| Crystal | Space group | Case | Theory | Result |
|---|---|---|---|---|
| rhombohedral Li7TaO6 | #146 | under biaxial strain of +0.5% in the (10-10) plane | PET-MAD-S 1.6+D3(BJ) (machine-learned potential) | strain energy per atom 0.315 meV per atom; mean in-plane stress (negative in compression) 1.072 GPa |
| Na2IrF6 | P-31m | at 5 GPa | r²SCAN+rVV10 | atomic volume 12.0 A^3/atom |
| tetragonal Mn2AgAl3 | #123 | -4.5% uniaxial deformation along [001], cell otherwise fixed | SCAN+rVV10 | density of electronic states g(E) within roughly 0.2 eV on either side of the Fermi level 0.417 states/eV per atom; near-EF spin polarization -31.37 %; largest atomic spin magnetic moment 2.427 μB |
| HfMnCoPt | Pmmm | - | GGA-PBEsol | ΔEf -0.51 eV per atom |